Computed values

* orthorhombic ordered GaAs0.5P0.5 (#29), 2 + 2 superlattice: PBEsol hole effective mass mh* harmonically averaged over directions 0.178 m_0
* tetragonal VCoSi2 (#129): PET-OMat-S (machine-learned potential) atomic volume 12 A^3/atom
* tetragonal ordered NdIn0.5Al0.5 (#123): PBEsol (remark: doubtful) unit-cell parameter c 7.480 Å
* orthorhombic Sn3SSeTe (#44): PBEsol formation enthalpy -0.4 eV per atom
* cubic Ga2RuIr (#225): SevenNet-l3i5 (machine-learned potential) formation enthalpy -0.4 eV per atom
* cubic TaCo4Cu (#216): PET-OMat-S (machine-learned potential) formation enthalpy -0.1 eV per atom
* monoclinic VPdIr2Pt2 (#12), 1 + 1 superlattice: MACE-MPA-0 (machine-learned potential) atomic volume 15 A^3/atom
* Tl2Ag2SeS (P4mm), 1 + 1 superlattice: HSE06 calculated Eg 1.1 eV